First-principles data

aqueous [Bi(C6H4O7)(H2O)3]⁻, distorted pentagonal pyramidal, singlet, ligand bound by 1 alcohol O and 2 carboxyl O; ligand, in any protonation state: citrate | B3LYP-D4/C-PCM with no outer waters | Bi–O bond length to the ligand's alcohol group: 2.113 Å | minimum Bi–O_carboxyl bond distance: 2.291 Å | max r(Bi–O) for bound carboxyl O: 2.378 Å | shortest Bi–OH2 bond length: 2.531 Å | longest Bi–O(H2O) bond: 2.665 Å
amorphous ternary oxide containing gallium and zinc in a mole ratio of 2 to 1, O atom (neighbours Ga at 1.89 Å (which has 4 O), Ga at 1.95 Å (5 O), Zn at 2.08 Å (4 O), Ga at 2.09 Å (4 O); 3.67 Å from the defect) at an O vacancy holding two H (charge 0; as two H on metals; the missing O was bonded to 2 Ga and 2 Zn; nearest metals Zn at 1.7 Å, Ga at 2.0 Å, Ga at 2.2 Å, Zn at 2.4 Å and Zn at 3.5 Å) | LAK on r2SCAN geometries (remark: such values missed their lab check; a learned potential made the glass) | ¹⁷O quadrupole coupling C_Q (eQV_zz/h): 2.55 MHz | electric field gradient asymmetry parameter: 0.75
La-substituted polar orthorhombic ZrO₂ with La on 6.25% of cation sites and 1.56% of the O sites vacant to compensate it, epitaxially strained to the (111) plane of the polar phase at +1% biaxial strain, in its own lowest-energy orientation, single Zr₃₀La₂O₆₃ SQS | r2SCAN (remark: not checked against measurements) | energy referenced to the polar Pca21 film: 0.0 meV per formula unit
shorted metal-ferroelectric-metal structure of Pca2_1 Hf₀.₅Zr₀.₅O₂(001) with N-terminated TiN(111) as top and bottom electrodes, 8 cation planes thick, ordered alloy, rock-salt TiN strained to fit the film, abrupt single-domain model, polarization counted from cubic fluorite, with 1 O removed for each outermost cation at its top interface, polarized toward the top interface | PBEsol on r2SCAN+rVV10 geometries (remark: not checked against measurements; an electrode reconstructed; an electrode reconstructed in the reference capacitor; includes any change in the interface's reconstruction) | energy relative to the stoichiometric interface (O₂ reference at 0 K, uncorrected): 2.45 eV per O removed
Br_S-doped wurtzite CdS (P63mc, 2.78% of S sites, 5.5×10²⁰ cm⁻³), periodically repeated neutral impurity, at the pure host's r2SCAN+rVV10 lattice constants, SOC not included | LAK on r2SCAN geometries (remark: the same calculation in HSE06 missed its lab check) | EF relative to the VB edge: 2.866 eV | increase in the optical gap ΔEg,opt: 1.003 eV | optical (conductivity) effective mass of electrons: 0.385 m0 | bare plasma frequency ωp: 1.41 eV
amorphous In-Ga-Zn oxide (In:Ga:Zn = 5:1:3), Zn atom (bonded to 4 O; 3.88 Å from the defect) at interstitial H (charge -1; as a hydroxyl; nearest metals Zn at 2.3 Å, In at 2.6 Å, Ga at 2.8 Å, In at 2.9 Å and Zn at 3.0 Å) | r2SCAN (remark: not checked against measurements; a learned potential made the glass; it may ionize in a larger cell; metals trap two of the electrons, and in HSE06 such forms are almost never as stable as charge +1; without the cell's charged background, about 0.2 eV higher per unit of positive charge; with the core hole its sign may differ) | initial-state Zn 1s core-level shift (CLS) from the mean Zn binding energy in the defect-free film: 0.20 eV | initial-state contribution to the Zn 1s binding energy shift, referenced to the same atom with no defect present: -0.01 eV
proton dissociation step [La(C₂H₃O₂)(H₂O)₈]^2+ <=> [La(C₂H₃O₂)(OH)(H₂O)₇]^+ + H^+ in water, ligand, in any protonation state: acetate | ωB97M-V/C-PCM//B3LYP-D4 with no outer waters and a literature proton hydration energy (remark: the same calculation in ωB97M-V/SMD missed its lab check) | dissociation constant (pKa, 25 °C): 8.5
O_i in a-In-Ga-Zn-O (In:Ga:Zn = 3:1:1), mean across sites | r2SCAN + transition-state theory (remark: a learned potential made the glass; not checked against measurements; it may sooner change its charge at most sites; a lower hop is often missed) | log10(rate/s⁻¹) of the lowest-barrier onward hop of the spare oxide ion, q = -2, T = 100 °C: 1.0 | log10(rate/s⁻¹) of the lowest-barrier onward hop of the spare oxide ion, q = -2, T = 250 °C: 4.5 | log10(rate/s⁻¹) of the lowest-barrier onward hop of the spare oxide ion, q = -2, T = 400 °C: 6.4
beta-trisilicon tetranitride, pair made of a Ge substitutional on Si and a N vacancy, minimum-energy configuration at every charge state | HSE06 (remark: the supercell may bias an open shell's anisotropy; its two charges lie on unlike sites or axes; not checked against measurements) | Fermi level above EV at which the stable charge state changes between 0 and -1, for a hydrostatic volume change of -1.5%: 2.952 eV | Fermi level above EV at which the stable charge state changes between 0 and -1, for a hydrostatic volume change of +1.5%: 2.969 eV | defect level E(0/-1) − Ev, (001) biaxial strain of -2%: 2.585 eV | Fermi level above EV at which the stable charge state changes between 0 and -1, for the lowest-energy defect orientation at -1% strain under uniaxial stress along [100]: 2.932 eV | Fermi level above EV at which the stable charge state changes between 0 and -1, for the lowest-energy defect orientation at +1% strain under uniaxial stress along [100]: 3.081 eV
CH₃OH* → CH₃* + OH* on CH₂CHCH₂-precovered Ir(111) (2.9 CH₂CHCH₂/nm²), simulation cell of 1.03 nm² in the surface plane | harmonic transition-state theory on optB88-vdW//rev-vdW-DF2 (remark: the same calculation in rev-vdW-DF2 missed its lab check on clean surfaces' barriers; the program warned about an electronic state; a lower path, on which other bonds change too, may exist) | log10 of the forward rate coefficient in s⁻¹ at 200 °C: -7.8 | log10 of the forward rate coefficient in s⁻¹ at 300 °C: -4.3 | log10 of the forward rate coefficient in s⁻¹ at 400 °C: -1.8 | base-10 logarithm of the per-site reverse rate constant in s⁻¹ at 300 °C and unit coverages: -4.1 | log₁₀ of the reaction probability per gas-surface collision at 300 °C, without blocking by the layer: -15.1
tungsten silicide (WSi₂) (I4/mmm), free-standing (110) slab, 1.14 nm thick,, thickness: 5 atomic layers, top-side adsorbate: ordered O at 5.6 atoms/nm², temperature: 300 K, transport direction: [11̄1̄] | r2SCAN (remark: not checked against measurements) | Sharvin conductance per unit width with EF shifted by -0.2 eV: 6.25 G₀/nm | Sharvin conductance per unit width with EF shifted by -0.1 eV: 5.48 G₀/nm | Sharvin conductance per unit width with EF shifted by +0.1 eV: 4.50 G₀/nm | Sharvin conductance per unit width with EF shifted by +0.2 eV: 3.72 G₀/nm
aqueous etch step in which HF₂⁻ breaks the Si-O bond of the SiH(CH₃)₂-OSiH₃ cluster (a model for a silylated oxide or low-k layer), extra explicit waters: 3, etchant: 1 M, mechanism: associative | LC-ωPBE-D3(BJ)/SMD//B3LYP-D4 (remark: this method missed its lab check) | G_rel of the reactant complex (RC) at 25 °C, with the infinitely separated reactants set to zero: 33.7 kJ mol⁻¹ | activation free energy from the separated reactants to the first transition state (Si–F bond formation) at 25 °C: 82.6 kJ mol⁻¹ | free energy of the adduct intermediate relative to the isolated reactants at 25 °C: 55.5 kJ mol⁻¹ | Gibbs free energy of TS2 (Si–O bond cleavage with H transfer) relative to the separated reactants at 25 °C: 70.5 kJ mol⁻¹ | product-complex free energy at 25 °C, referenced to the free reactants: 35.4 kJ mol⁻¹